Formula & Space group & Case & Theory & Remark & Result \\
\hline
La-doped β-Ga$_2$O$_3$ (C2/m, 4.17% of Ga sites substituted, 1.6×10²¹ cm⁻³) & - & periodic array of neutral dopants, site beside 6 O, at the undoped r2SCAN lattice, site symmetry m, no spin-orbit coupling & HSE06 on r2SCAN geometries & not checked against measurements & conduction electron group velocity as a fraction of the undoped band's at the filling level for one electron per dopant atom, corrected for folding by the dopant superlattice 1; unfolded CB spectral weight at E$_F$ assuming 1 e⁻ per dopant 91 %; relative La weight in conduction-band states at the one-electron-per-dopant filling level 0.6 %; host CB weight on the substitution site before doping (at E$_F$ for one electron per dopant) 2.1 % \\
bare Si(100), with buckled dimers (p(2×2)) & - & intact adsorbed MeNH2, coverage 0.85 per nm² & r2SCAN on r2SCAN+rVV10 geometries & - & vacuum level (VL) shift due to the adsorbate, referenced to the adsorbate-free surface -0.94 eV \\
Al$_3$Ir & P6$_3$/mmc & paired Al and Ir vacancies & r2SCAN meta-GGA & not checked against measurements; a lower path may exist; may not be converged with the cell's size; the crystal distorts easily, so it may depend on the cell & activation volume of migration along the c axis 2.9 Å3; Vineyard attempt frequency along c 930 THz; absolute value of the imaginary vibrational frequency at the transition state for the jump along the c axis 2.2 THz \\
the gas-phase reaction Nb(OEt)5 → NbH(OEt)4 + MeCHO & - & - & ωB97M(2)//PBE0-D3(BJ) & not checked against measurements & reaction enthalpy ΔH$_r$ at T = 298 K 187.9 kJ/mol \\
gas-phase reaction Sn(NEtMe)4 + H2O → Sn(NEtMe)3(OH) + HNEtMe & - & - & PBE0-D3(BJ) & not checked against measurements & reaction enthalpy ΔH$_r$ at T = 298 K -29.9 kJ/mol; reaction entropy at 298 K and 1 bar 40 J/(mol K) \\
gas-phase fragmentation of the CFCl$_2$Br⁻ anion to CFClBr⁻ and atomic chlorine & - & - & ωB97M-V//ωB97X-D3(BJ) & not checked against measurements & reaction energy for dissociation at 0 K 2.23 eV \\
Ir(111) with a quarter monolayer of O adsorbed at fcc hollows in a (2×2) pattern & - & surface O atom (bonded to H, and to Si of the adsorbate; 2.0 Å above the adsorbate-free surface's top heavy atom) beside reacted SiH2I2 (split into HISi (on Ir and O), OH (with O from the slab, with no bond to the surface) and I (on Ir)), coverage 0.98 per nm² & r2SCAN ΔSCF on r2SCAN+rVV10 geometries & its lab check passed, but had no case like this; other products may be lower & binding energy E$_b$ of the oxygen 1s level with respect to the Fermi energy after calibration to one experimental line 531.49 eV \\
gaseous BCl3(NMe3) & - & name: trichloro(trimethylamine)boron & binary-encounter-Bethe (BEB) theory on Hartree-Fock orbitals with an ωB97M-V threshold & not checked against measurements & Maxwellian electron-impact ionization rate coefficient at T$_e$ = 2 eV 3.5e-16 m³/s; Maxwellian electron-impact ionization rate coefficient at T$_e$ = 3 eV 3.3e-15 m³/s; Maxwellian electron-impact ionization rate coefficient at T$_e$ = 5 eV 2.4e-14 m³/s; Maxwellian electron-impact ionization rate coefficient at T$_e$ = 10 eV 1.4e-13 m³/s \\
PhEt adsorbed on Mo(110) & - & PhEt: ethylbenzene & optB88-vdW//rev-vdW-DF2 & the same calculation in rev-vdW-DF2 missed its lab check & chemisorption or physisorption energy (negative if bound) -2.48 eV; formation energy ΔE$_f$ with respect to gaseous CH$_4$ and H$_2$ 4.94 eV \\
one V atom on a free-standing octahedral (1T) HfS$_2$ monolayer missing one S atom from the upper face and a nearest S atom from the lower face & - & where it lands & r2SCAN+rVV10 & the spin state depends on the k-mesh & Hirshfeld moment on V 3.17 μ_B; net spin moment 3 μ_B \\
boron nitride (BN) & F-43m & complex of a gallium dopant on a boron site and a boron vacancy, in the lowest form on its migration path & r2SCAN meta-GGA & not checked against measurements & Ω$_{rel}$ for q = -3 with E$_F$ at the valence-band maximum 13.3 Å3; V$_{rel}$ (q = -3, E$_F$ = CBM) 11.7 Å3 \\
amorphous InGaZnO$_4$ (a-InGaZnO$_4$) & - & O atom (bonded to 3 Ga at 1.85 to 1.91 Å), defect-free, quenched sample 1 & r2SCAN with semicore states & such values missed their lab check; a learned potential made the glass & electric quadrupole coupling constant C_Q of the O-17 nucleus 5.40 MHz \\